Calculated properties

At the r2SCAN+SOC level, Ti2Ru3PtAl2 (P4/mmm, #123) shows a density of states N(E) averaged over approximately EF ± 0.2 eV of 0.225 states/eV per atom.